[PBEsol] SrTiO3 (Amm2), at 1.5 GPa: d_max from Sr to its first coordination shell = 2.775 Å, change in cell volume = -0.905 %